Computed values

At the rev-vdW-DF2 level, HCO adsorbed on O-precovered Ru(0001) with 9.8 O atoms per nm² (1.02 nm² surface supercell) (remark: this method missed its lab check on clean surfaces; an adsorbed state may be short-lived) shows a change in E_ads with respect to the pristine surface (positive = less strongly bound) of 0.50 eV. At the r2SCAN+rVV10//rev-vdW-DF2 level, N2H4 adsorbed on Cl-precovered Mo(110) with 5.3 Cl atoms per nm² (1.12 nm² surface supercell) (remark: the same calculation in rev-vdW-DF2 missed its lab check on clean surfaces) shows a change in E_ads with respect to the pristine surface (positive = less strongly bound) of 0.28 eV. At the rev-vdW-DF2 level, Rh(hfac)(CO)2 adsorbed on Rh(211) precovered with 5.6 Al per nm² (1.78 nm² cell, hfac: hexafluoroacetylacetonate) (remark: this method missed its lab check on clean surfaces; it may split as it lands; it binds differently on the clean surface) shows a change in E_ads with respect to the pristine surface (positive = less strongly bound) of -1.58 eV. At the RPBE//rev-vdW-DF2 level, atomic Cl adsorbed on Si-terminated C54-TiSi2(111) precovered with 1.7 C6H6 per nm² (1.82 nm² surface supercell) (remark: the same calculation in rev-vdW-DF2 missed its lab check on clean surfaces; the clean surface's cell may differ in width) shows a change in E_ads with respect to the pristine surface (positive = less strongly bound) of -0.06 eV. At the r2SCAN+rVV10//rev-vdW-DF2 level, Si2H6 adsorbate on the Si-terminated (111) surface of CoSi2 precovered with 4.0 C₅H₅ per nm² (1.49 nm² surface supercell) (remark: the same calculation in rev-vdW-DF2 missed its lab check on clean surfaces; the layer has a lower arrangement that the search missed; the clean surface's cell may differ in width) shows a change in E_ads with respect to the pristine surface (positive = less strongly bound) of -0.08 eV. According to RPBE//rev-vdW-DF2, SiH3CH3 adsorbed on Si-terminated IrSi(011) (axes b < a < c) precovered with 8.9 Cl per nm² (1.57 nm² surface supercell) (remark: the same calculation in rev-vdW-DF2 missed its lab check on clean surfaces; it may split as it lands) has a change in E_ads with respect to the pristine surface (positive = less strongly bound) of 0.00 eV. At the r2SCAN+rVV10//rev-vdW-DF2 level, Al(CH3)3 adsorbed on Al-terminated θ-CuAl2(001) precovered with 2.2 Me-amd per nm² (1.83 nm² cell, Me-amd: N,N'-dimethylacetamidinate) (remark: the same calculation in rev-vdW-DF2 missed its lab check on clean surfaces; the layer has a lower arrangement that the search missed; the clean surface's cell may differ in width) shows a change in E_ads with respect to the pristine surface (positive = less strongly bound) of -0.11 eV. According to r2SCAN+rVV10//rev-vdW-DF2, the O adatom on Cp-covered Ir(111) (1.2 Cp nm⁻²) (1.61 nm² surface supercell) (remark: the same calculation in rev-vdW-DF2 missed its lab check on clean surfaces; the clean surface's cell may differ in width) has a change in E_ads with respect to the pristine surface (positive = less strongly bound) of 0.03 eV. According to RPBE//rev-vdW-DF2, adsorbed SiH3 on the Co/Si-terminated (100) surface of CoSi at a cyclopentadienyl precoverage of 1.9 nm⁻² (1.56 nm² surface supercell) (remark: the same calculation in rev-vdW-DF2 missed its lab check on clean surfaces; the clean surface's cell may differ in width) has a change in E_ads with respect to the pristine surface (positive = less strongly bound) of -0.02 eV. At the rev-vdW-DF2 level, AlH3(N(CH3)3) adsorbed on Al-terminated RuAl(100) precovered with 2.5 (EtCp) per nm² (1.61 nm² cell) (remark: this method missed its lab check on clean surfaces; the layer rearranges into a higher form than its reference, and a lower one may exist; the search may have missed a lower arrangement of the layer; the clean surface's cell may differ in width) shows a change in E_ads with respect to the pristine surface (positive = less strongly bound) of 0.66 eV. At the RPBE//rev-vdW-DF2 level, Ru/Si-terminated CsCl-type RuSi(110) precovered with 7.2 Cl per nm², with SiH3SiH2 adsorbed (0.97 nm² surface supercell) (remark: the same calculation in rev-vdW-DF2 missed its lab check on clean surfaces; the surface itself rearranges; an adsorbate has partly split; a bond is so stretched that an adsorbate may be little more than its pieces; an adsorbed state may be short-lived; the clean surface was searched harder than the layer) shows a change in E_ads with respect to the pristine surface (positive = less strongly bound) of 1.73 eV. According to RPBE//rev-vdW-DF2, SiH3SiH2 adsorbed on Si-terminated NbSi2(10-12) precovered with 7.8 CH3O per nm² (1.53 nm² cell) (remark: the same calculation in rev-vdW-DF2 missed its lab check on clean surfaces; the surface itself rearranges; an adsorbed state may be short-lived; the clean surface was searched harder than the layer) has a change in E_ads with respect to the pristine surface (positive = less strongly bound) of 2.44 eV. According to rev-vdW-DF2, Al(N(CH3)2)3 adsorbed on Al/Ni-terminated NiAl(110) precovered with 3.0 (EtCp) per nm² (1.64 nm² surface supercell) (remark: this method missed its lab check on clean surfaces; it may split as it lands; it binds differently on the clean surface) has a change in E_ads with respect to the pristine surface (positive = less strongly bound) of 1.65 eV. According to optB88-vdW//rev-vdW-DF2, Ni(dmap)2 adsorbed on Ni/Si-terminated NiSi(111) precovered with 3.9 CH3 per nm² (1.54 nm² cell, dmap: 1-dimethylamino-2-propoxide) (remark: the same calculation in rev-vdW-DF2 missed its lab check on clean surfaces; a bond is so stretched that an adsorbate may be little more than its pieces; an adsorbed state may be short-lived) has a change in E_ads with respect to the pristine surface (positive = less strongly bound) of 2.00 eV. At the r2SCAN+rVV10//rev-vdW-DF2 level, MoF6 on tetragonal MoSi2(112), Si-terminated, precovered with N(CH3)2 (3.2 nm⁻²) (1.24 nm² surface supercell) (remark: the same calculation in rev-vdW-DF2 missed its lab check on clean surfaces; a ligand has nearly left the adsorbed molecule) shows a change in E_ads with respect to the pristine surface (positive = less strongly bound) of -0.06 eV. At the r2SCAN+rVV10//rev-vdW-DF2 level, SiH3SiHSiH3 adsorbed on Si-terminated Mo3Si(110) precovered with 8.9 Cl per nm² (1.35 nm² surface supercell) (remark: the same calculation in rev-vdW-DF2 missed its lab check on clean surfaces; the layer rearranges into a higher form than its reference, and a lower one may exist; an adsorbate has partly split) shows a change in E_ads with respect to the pristine surface (positive = less strongly bound) of 2.62 eV. At the rev-vdW-DF2 level, SiHI2 adsorbed on the silicon-terminated (112) face of tetragonal WSi2 already covered with 12.9 oxygen atoms per square nanometer (1.24 nm² surface supercell) (remark: this method missed its lab check on clean surfaces; the surface itself rearranges; an adsorbed state may be short-lived; may include a further rebuilding of the surface) shows a change in E_ads with respect to the pristine surface (positive = less strongly bound) of 0.72 eV. At the r2SCAN+rVV10//rev-vdW-DF2 level, RhF6 adsorbed on (110)-oriented RhAl with Al/Rh termination after predeposition of 15.8 Rh atoms/nm² (1.01 nm² surface supercell) (remark: the same calculation in rev-vdW-DF2 missed its lab check on clean surfaces; the surface itself rearranges; may include the slab's own magnetism; the program warned about an electronic state; an adsorbed state may be short-lived; it may split as it lands; the clean surface was searched harder than the layer) shows a change in E_ads with respect to the pristine surface (positive = less strongly bound) of 0.88 eV. At the optB88-vdW//rev-vdW-DF2 level, Al(CH3)3 on the CH3CH(CH3)O-modified Al3Ti(110) slab (aluminum termination, initial CH3CH(CH3)O surface density 3.6 per nm²) (1.4 nm² surface supercell) (remark: the same calculation in rev-vdW-DF2 missed its lab check on clean surfaces; an adsorbed state may be short-lived; it binds differently on the clean surface) shows a change in E_ads with respect to the pristine surface (positive = less strongly bound) of 0.33 eV.